Calculated properties

Compound, Space group, Method, Energy of mixing from MgGeSb2O8 and MgGeAs2O8 in the C2/m structure [meV/atom]
monoclinic AsGeMgO₈Sb, #8, r2SCAN+rVV10, 17.47